crystal; space group; theory; density of states within about 0.2 eV of the Fermi energy [states/eV per atom]
Ca2PdAuP2; P-6m2; HSEsol+SOC; 0.144